DFT results

Formula; Space group; Method; Real part of the dielectric function at 633 nm; Imaginary permittivity ε″ at 633 nm
Ag5Al; Cm; r2SCAN; -21; 11
In3Mg4Ni2; C2/m; r2SCAN; -4.2; 21